First-principles data

the second transition state in the aqueous cleavage of the Si-O bond of Si(OSiH3)2F-OSiH3 (a cluster model of SiO2) by acetic acid (3 further explicit waters, etchant at 1 mol/L, associative path; at this point: Si-O breaks and H transfer) was studied in ωB97M-V/SMD//B3LYP-D4, where its Si-O Wiberg bond order (bond to the leaving group) equals 0.18, its intrinsic atomic orbital charge on the central Si equals 1.96 e and its intrinsic atomic orbital charge on the leaving O equals -0.87 e.
Within ωB97M-V/SMD//B3LYP-D4, the second intermediate in the aqueous cleavage of the Si-O bond of SiF₃-OSiH₃ (a cluster model of SiO₂) by acid hydrolysis with H₃O⁺ (4 further explicit waters, etchant at 1 mol/L, associative path; at this point: adduct) is found to have a Si-O Wiberg bond order (bond to the leaving group) of 0.44, an intrinsic atomic orbital charge on the central Si of 2.04 e and an intrinsic atomic orbital charge on the leaving O of -0.87 e.
the first transition state in the aqueous cleavage of the Si-O bond of Si(OH)3-OSi(OSiH3)3 (a cluster model of SiO2) by water (3 further explicit waters, in pure water, associative path; at this point: Si-O forms) was studied in ωB97M-V/SMD//B3LYP-D4, where its Si-O Wiberg bond order (bond to the leaving group) equals 0.62, its intrinsic atomic orbital charge on the central Si equals 1.89 e, its intrinsic atomic orbital charge on the leaving O equals -1.03 e and its Si-O Wiberg bond order (forming bond) equals 0.21.
the fourth transition state in the aqueous cleavage of the Si-O bond of Si(OSiH3)2F-OSiH3 (a cluster model of SiO2) by water (helped by F⁻) (3 further explicit waters, etchant at 1 mol/L, associative path; at this point: Si-O breaks) was studied in ωB97M-V/SMD//B3LYP-D4, where its Si-O Wiberg bond order (bond to the leaving group) equals 0.24, its intrinsic atomic orbital charge on the central Si equals 1.93 e and its intrinsic atomic orbital charge on the leaving O equals -0.88 e.
Within ωB97M-V/SMD//B3LYP-D4, the intermediate that forms when the F⁻ ion cleaves the Si–O bond of an aqueous Si(OH)₂F-OSiH₃ cluster representing SiO₂ (2 further explicit waters, etchant at 1 mol/L, associative path; at this point: adduct) is found to have a Si-O Wiberg bond order (bond to the leaving group) of 0.67, an intrinsic atomic orbital charge on the central Si of 1.95 e and an intrinsic atomic orbital charge on the leaving O of -1.03 e.
the first transition state in the aqueous cleavage of the Si-O bond of Si(OSiH3)2(OH)-OH (a cluster model of SiO2) by water (helped by H3PO4) (3 further explicit waters, etchant at 1 mol/L, associative path; at this point: Si-O forms) was studied in ωB97M-V/SMD//B3LYP-D4, where its Si-O Wiberg bond order (bond to the leaving group) equals 0.73, its intrinsic atomic orbital charge on the central Si equals 1.89 e, its intrinsic atomic orbital charge on the leaving O equals -0.88 e and its Si-O Wiberg bond order (forming bond) equals 0.23.
the third transition state in the aqueous cleavage of the Si-O bond of Si(NH2)3-OSiH3 (a cluster model of silicon oxynitride) by two HF (3 further explicit waters, etchant at 1 mol/L, its parts already together, associative path; at this point: Si-F forms) was studied in ωB97M-V/SMD//B3LYP-D4, where its Si-O Wiberg bond order (bond to the leaving group) equals 0.67, its intrinsic atomic orbital charge on the central Si equals 1.86 e, its intrinsic atomic orbital charge on the leaving O equals -1.02 e and its Si-F Wiberg bond order (forming bond) equals 0.06.
Within ωB97M-V/SMD//B3LYP-D4, the first transition state in the aqueous cleavage of the Si-O bond of SiH(CH3)2-OSiH3 (a cluster model of a silylated oxide or low-k film) by water (helped by H3PO4) (3 further explicit waters, etchant at 1 mol/L, associative path; at this point: Si-O forms and 2 H transfers) is found to have a Si-O Wiberg bond order (bond to the leaving group) of 0.46, an intrinsic atomic orbital charge on the central Si of 1.33 e, an intrinsic atomic orbital charge on the leaving O of -0.89 e and a Si-O Wiberg bond order (forming bond) of 0.26.
Within ωB97M-V/SMD//B3LYP-D4, the second transition state in the aqueous cleavage of the Si-O bond of Si(OH)-O at a corner of the cube Si8O12, whose other corners bear H (a cluster model of SiO2) by acid hydrolysis with H3O⁺ (3 further explicit waters, etchant at 1 mol/L, associative path; at this point: 2 H transfers) is found to have a Si-O Wiberg bond order (bond to the leaving group) of 0.46, an intrinsic atomic orbital charge on the central Si of 1.89 e and an intrinsic atomic orbital charge on the leaving O of -0.91 e.
the Si(CH₃)₂(OH)-OSi(OH)₃ cluster (model of a low-k organosilicate) at the intermediate of aqueous Si-O bond cleavage by the HF₂⁻ anion (3 further explicit waters, etchant at 1 mol/L, associative path; at this point: adduct) was studied in ωB97M-V/SMD//B3LYP-D4, where its Si-O Wiberg bond order (bond to the leaving group) equals 0.69, its intrinsic atomic orbital charge on the central Si equals 1.70 e, its intrinsic atomic orbital charge on the leaving O equals -1.01 e and its Si-F Wiberg bond order (new bond) equals 0.42.
Within ωB97M-V/SMD//B3LYP-D4, the first transition state in the aqueous cleavage of the Si-O bond of Si(OSiH3)3-OSiH3 (a cluster model of SiO2) by HF with H3PO4 (3 further explicit waters, etchant at 1 mol/L, its parts already together, associative path; at this point: Si-F forms and H transfer) is found to have a Si-O Wiberg bond order (bond to the leaving group) of 0.59, an intrinsic atomic orbital charge on the central Si of 1.89 e, an intrinsic atomic orbital charge on the leaving O of -1.00 e and a Si-F Wiberg bond order (forming bond) of 0.25.
the second transition state in the aqueous cleavage of the Si-O bond of Si(OSiH3)F2-OSiH3 (a cluster model of SiO2) by water (1 further explicit water, in pure water, associative path; at this point: 2 H transfers) was studied in ωB97M-V/SMD//B3LYP-D4, where its Si-O Wiberg bond order (bond to the leaving group) equals 0.56, its intrinsic atomic orbital charge on the central Si equals 1.97 e and its intrinsic atomic orbital charge on the leaving O equals -1.03 e.
Within ωB97M-V/SMD//B3LYP-D4, the first transition state in the aqueous cleavage of the Si-O bond of SiF3-OSn(OH)3 (a cluster model of a silicate of Sn) by HF (3 further explicit waters, etchant at 1 mol/L, associative path; at this point: Si-F forms and H transfer) is found to have a Si-O Wiberg bond order (bond to the leaving group) of 0.86, an intrinsic atomic orbital charge on the central Si of 2.05 e, an intrinsic atomic orbital charge on the leaving O of -1.04 e and a Si-F Wiberg bond order (forming bond) of 0.19.
the intermediate of the aqueous Si(OSiH₃)(OH)F-OSiH₃ + H₂PO₄⁻ reaction (Si–O cleavage, SiO₂ cluster model) (3 further explicit waters, etchant at 1 mol/L, associative path; at this point: adduct) was studied in ωB97M-V/SMD//B3LYP-D4, where its Si-O Wiberg bond order (bond to the leaving group) equals 0.68, its intrinsic atomic orbital charge on the central Si equals 1.91 e and its intrinsic atomic orbital charge on the leaving O equals -1.02 e.